DFT (r2SCAN) gives LaCrO4Cl in No. 12 a hole mass parallel to the c-axis of 0.64 m_e. DFT (r2SCAN) predicts that ZnGa11 in No. 191 has an average atomic basin volume of zinc from Bader analysis of 16.8 Å^3 and an average atomic basin volume of gallium from Bader analysis of 18.0 Å^3. r2SCAN+rVV10 predicts that C14H15N3O5S2 in No. 1 has a me* of 11.00 m_e. r2SCAN shifted to the HSE06 gap gives KTl2Np3O12 in No. 166 a theoretical excess of the optical onset over the energy gap of 0.78 eV, a direct absorption onset at α = 10 μm⁻¹ of 3.16 eV, a linear absorption coefficient (direct transitions, 589 nm) of 0.00 per μm and an ideal PCE at 0.5 μm absorber thickness (direct transitions only) of 5.3 %.